DFT results

When AlB3N4 (Pm, no. 6) (under uniaxial strain of -1% in the [001] direction) is calculated with HSE06 hybrid DFT, the calculated bandgap energy is 4.26 eV. When B3 AlSb is calculated with DD-RSH-CAM, the calculated bandgap energy is 1.70 eV. Measurements on it find a band gap of 1.6 eV (sphalerite, 298 K). When Rb2CsKAg4Te4 (C2/m) is calculated with AM05, the calculated bandgap energy is 0.44 eV. We ran r2SCAN meta-GGA on ZrBaAs2O8 (C2/m, no. 12) (in the BaTiAs2O8 lattice) and found that its calculated bandgap energy is 4.55 eV. We ran HSE06 hybrid DFT on Zn3Sc2Ge (R-3m, no. 166) and found that its calculated bandgap energy is 0.00 eV. We ran GW (G0W0@HSE06) on CuIn2PSe2 (I-4m2) (at 2 GPa) and found that its calculated bandgap energy is 0.65 eV. When In4HgSeTe2 (P2/m) (at 1 GPa) is calculated with HSE06 hybrid DFT, the calculated bandgap energy is 0.00 eV. We ran rMS-RPBEl on ScInZr2O4 (Cmmm) and found that its calculated bandgap energy is 0.00 eV. When SnBa2S3 (C2/c, no. 15) is calculated with LDA (VWN), the calculated bandgap energy is 1.80 eV. When TiWSe3Te (P3m1, no. 156) ((0001) plane strained biaxially by -3%) is calculated with HSE06+D3(BJ), the calculated bandgap energy is 0.00 eV. We ran r2SCAN meta-GGA on LuKO2 (R-3m) and found that its calculated bandgap energy is 1.25 eV. When CdZnO2 (P-6m2, no. 187) is calculated with r2SCAN meta-GGA, the calculated bandgap energy is 0.16 eV. We ran HSE06 hybrid DFT on Co3Si (Fm-3m, no. 225) and found that its calculated bandgap energy is 0.00 eV. Experiment gives Co3Si (phase not stated) a band gap of 0 eV (metallic, no gap). We ran WC on YScIn2N4 (P4/mmm) (+3.6% biaxial strain in the (001) plane, other dimensions held) and found that its calculated bandgap energy is 0.00 eV. We ran HSE06 hybrid DFT on Ga5PAs3Sb (Imm2, no. 44) (in the Al5PAs3Sb lattice) and found that its calculated bandgap energy is 1.10 eV. When MnRh2Ga (Fm-3m) (+1.5% uniaxial strain along [001]) is calculated with HSE06 hybrid DFT, the calculated bandgap energy is 0.00 eV.